First-principles data

r2SCAN run on AlNd3Br3 [Pm-3m], (100) slab (remark: on the Nd2AlBr side of (100), nearest to Al and Nd) finished: barrier to splitting gaseous H2 in r2SCAN = 0.34 eV, barrier to splitting adsorbed H2 in r2SCAN = 0.61 eV, transition-state energy for splitting H2 in r2SCAN = 0.34 eV, energy of H2's fragments side by side in r2SCAN = -0.03 eV
r2SCAN run on CsTa13GaTe4 [Pmmm], (001) surface (remark: on (001), nearest to Ta and Te) finished: barrier to splitting gaseous H2 in r2SCAN = 1.65 eV, transition-state energy for splitting H2 in r2SCAN = 1.65 eV
r2SCAN run on AlInRh2 [P4/mmm], (001) slab (remark: on (001), nearest to Rh) finished: barrier to splitting gaseous H2 in r2SCAN = 0.86 eV, transition-state energy for splitting H2 in r2SCAN = 0.86 eV
r2SCAN run on Pd2Ru5 [R-3m], (0001) slab (remark: on (0001), next to Pd) finished: barrier to splitting gaseous H2 in r2SCAN = 0.08 eV, transition-state energy for splitting H2 in r2SCAN = 0.08 eV, energy of H2's fragments side by side in r2SCAN = -0.61 eV